DFT results

compound	space group	theory	theoretical energy gap [eV]
SnTi2Te6	No. 12	r2SCAN+rVV10	0.00